{"formula": "Bi2Sb2SeTe5", "case": "neutral Se-on-Te antisite (next to 1 Bi and 2 Sb) in a sheet, supercell of 20 atoms", "xc": "r²SCAN", "remark": "doubtful", "ionisation energy [eV]": 5.47}
{"formula": "Bi2OS2", "sg": "P4/nmm", "case": "ultrathin sheet, 1L", "xc": "optB88-vdW", "ionisation energy [eV]": 5.27}
{"formula": "wurtzite AlN", "case": "(10-10) surface, 5.4 Å thick film", "xc": "rSCAN", "ionisation energy [eV]": 5.99, "experiment": "AlN (P63mc): ionisation energy 9.5 eV (air-exposed epitaxial film, unchanged after sputter and anneal, synchrotron ARUPS)"}
{"formula": "potassium yttrium fluoride (KYF4)", "sg": "R-3m", "case": "(11-20) surface, 8.1 Å thick film", "xc": "PBE0", "ionisation energy [eV]": 9.56}